Simulation summary

compound, case, functional, work function φ [eV]
MgRu2Al3, "(110) film, about 9 Å thick (on the ordered crystal's own axes), with Ga for the outermost Al", PBEsol, 4.4